First-principles data

C16H10HgN4O2 [P-1]; N12; electron effective mass: 1.25 m₀
cesium beryllium arsenide CsBe4As3 [P4/mmm], uniaxially strained by +3% along [001], zero transverse strain; r2SCAN; electron effective mass: 0.38 m₀
cesium silver bismuth bromide Cs2AgBiBr6 [Fm-3m], +2.4% equibiaxial strain in (001); SCAN; electron effective mass: 0.29 m₀
ordered Hf0.8Zr0.2S1.8Se0.2 [P3m1]; TASK; electron effective mass: 0.78 m₀
S [C2/c], -0.75% biaxial strain in the (100) plane; rev-vdW-DF2; electron effective mass: 0.66 m₀
MgLa2SiSe6 [R-3]; r2SCAN; electron effective mass: 0.57 m₀
ordered Ga0.5Al0.5Sb [R3m]; PBEsol; electron effective mass: 0.03 m₀
vanadium molybdenum oxide V2MoO8 [Cmm2]; r2SCAN (remark: doubtful); electron effective mass: 1.01 m₀
C5H4N2O2 [P21/m]; HSE06+D3; electron effective mass: 2.73 m₀
monoclinic Bi2O3; r2SCAN (remark: doubtful); electron effective mass: 1.04 m₀
Zn2Al2N2SO [Pm]; r2SCAN; electron effective mass: 0.27 m₀
ordered Sc0.5Al0.5N [C2/m]; PBEsol; electron effective mass: 0.34 m₀
lead mercury zinc telluride PbHg2ZnTe4 [P-4m2]; PBEsol; electron effective mass: 0.17 m₀
C20H18 [C2]; r2SCAN+D3(BJ); electron effective mass: 3.05 m₀
La2YIn3S6 [C2/m], +2.25% biaxial strain in the (010) plane; HSE06 (remark: doubtful); electron effective mass: 1.44 m₀
RaSnF6 [R-3]; r2SCAN; electron effective mass: 0.57 m₀
La2Te2S [R-3m], -1.5% equibiaxial strain in (0001); r2SCAN+D3(BJ); electron effective mass: 0.52 m₀
α-PbO [P4/nmm], +4.5% shear strain between [100] and [001]; optB86b-vdW; electron effective mass: 0.31 m₀
ordered Sn0.25Ge0.5Si0.25Se2 [P-4]; PBEsol; electron effective mass: 0.78 m₀
BeO [P42/mnm], +3% biaxial strain in the (100) plane; LDA; electron effective mass: 0.58 m₀
C7H8N4S [P21], at 1 GPa; r2SCAN+D3(BJ) (remark: doubtful); electron effective mass: 6.04 m₀
ScGe3S6H3 [R3m]; LDA; electron effective mass: 0.65 m₀
LaHI2 [P63/mmc]; HSE12s; electron effective mass: 0.84 m₀
ZrSn2S6 [P-31m], P-31m order with 33% unlike pairs; EV93; electron effective mass: 0.56 m₀